First-principles data

According to r²SCAN, Ti4GaGeN2 in P-6m2, No. 187 has a plasma frequency of 4.09 eV, a root-mean-square Fermi velocity of 4.30 ×10⁵ m/s, a ρλ of 13.9 ×10⁻¹⁶ Ω m², a smallest intraband plasma frequency of 2.88 eV, a highest plasma frequency ωp in any direction of 4.58 eV and a resistivity–mean free path product along the best axis of 11.9 ×10⁻¹⁶ Ω m².